| crystal | case | method | remark | result |
|---|---|---|---|---|
| aqueous Ge(OH)₃-OGe(OH)₃ + H₂PO₄⁻ reaction (Ge–O cleavage, GeO₂ cluster model) | explicit solvation by 3 further H2O, 1 mol dm⁻³ etchant, associative mechanism as an alternative to the lowest route found | LC-ωPBE-D3(BJ)/SMD//B3LYP-D4 | this method missed its lab check | free energy of activation ΔG_act (25 °C, max. rise from reactants or any prior minimum) 40.6 kJ mol⁻¹ |
| Ga–O bond cleavage in Ga(OH)₂(H₂O)-OGa(OH)₂(H₂O) (a cluster model of Ga₂O₃) by H₂O₂ in aqueous solution with the reagent's O–O bond left intact | plus 3 explicit H2O, etchant conc. 1 M, route beginning with attachment of the incoming group to the metal | ωB97M-V/C-PCM//B3LYP-D4 | this method missed its lab check; the metal has fewer neighbors than in many solids, so may react far more easily than its film; the metal may hold too few waters; ωB97M-V's barriers on metals are below measured ones; forms with a further bridge, which can be much lower, were left out | free energy of activation ΔG_act (25 °C, max. rise from reactants or any prior minimum) 31.7 kJ mol⁻¹; log10 of the pseudo-first-order Eyring rate constant per bond in s⁻¹ at 25 °C and 1 mol/L etchant 7.2 |
| OH⁻-mediated Si–N bond breaking in the Si(NH₂)₂(OH)-NH₂ cluster model of silicon nitride in water | 3 added explicit waters, c(etchant) = 1 mol/L, along the associative path | ωB97M-V/SMD//B3LYP-D4 | this method missed its lab check; ωB97M-V's Si-N barriers are far below those from measured etch rates | free energy of activation ΔG_act (25 °C, max. rise from reactants or any prior minimum) 64.1 kJ mol⁻¹; log10 of the pseudo-first-order Eyring rate constant per bond in s⁻¹ at 25 °C and 1 mol/L etchant 1.6; log10 of the dilute-limit bimolecular TST rate constant per bond in M⁻¹ s⁻¹ at 25 °C 1.6 |
| Si-Si scission by OH⁻(aq) (Si model cluster: SiH₂(OH)-SiH(SiH₃)₂) | adduct-free direct pathway, 1 M etchant, 3 added explicit waters | r2SCAN-D4/SMD//B3LYP-D4 | this method missed its lab check | free energy of activation ΔG_act (25 °C, max. rise from reactants or any prior minimum) 67.3 kJ mol⁻¹; log10 of the pseudo-first-order Eyring rate constant per bond in s⁻¹ at 25 °C and 1 mol/L etchant 1.0 |
| H₃PO₄-mediated hydrolytic cleavage of the Si–Si bond of the silicon model cluster SiH(SiH₃)(OH)-SiH₃ in water | 3 additional explicit H₂O, etchant at 1 mol L⁻¹, alternative pathway (direct, no adduct) rather than the lowest found | PBE0-D3(BJ)/SMD//B3LYP-D4 | this method missed its lab check | free energy of activation ΔG_act (25 °C, max. rise from reactants or any prior minimum) 108.6 kJ mol⁻¹ |
| the aqueous oxidation of the Si-Ge bond of SiH(OH)2-GeH3 (a cluster model of SiGe) by HO2⁻ | 3 further explicit waters, etchant at 1 mol/L, an alternative to the lowest path found, multistep oxidation | LC-ωPBE-D3(BJ)/SMD//B3LYP-D4 | this method missed its lab check; ωB97M-V's barriers for Ge and SiGe are far above those from measured etch rates | free energy of activation ΔG_act (25 °C, max. rise from reactants or any prior minimum) 58.9 kJ mol⁻¹ |
| aqueous-phase silicon–oxygen bond scission by HF₂⁻ in silicon oxynitride modeled as the Si(NH₂)₃-OSiH₃ cluster | 3 added explicit waters, c(etchant) = 1 mol/L, along the associative path | PBE0-D3(BJ)/SMD//B3LYP-D4 | this method missed its lab check; probably overstates the barrier, as another protonated group would leave first | free energy of activation ΔG_act (25 °C, max. rise from reactants or any prior minimum) 79.7 kJ mol⁻¹; log10 of the pseudo-first-order Eyring rate constant per bond in s⁻¹ at 25 °C and 1 mol/L etchant -1.2 |
| aqueous-phase hydrolysis of the Si-C linkage by H₃O⁺ in the SiF₃-CH₃ cluster representing a low-κ organosilicate dielectric | 6 added explicit waters, c(etchant) = 1 mol/L, along the associative path | ωB97M-V/SMD//B3LYP-D4 | this method missed its lab check; probably too high, as the hydronium must stay beside the bond | free energy of activation ΔG_act (25 °C, max. rise from reactants or any prior minimum) 156.8 kJ mol⁻¹; log10 of the pseudo-first-order Eyring rate constant per bond in s⁻¹ at 25 °C and 1 mol/L etchant -14.7; log10 of the dilute-limit bimolecular TST rate constant per bond in M⁻¹ s⁻¹ at 25 °C -14.7 |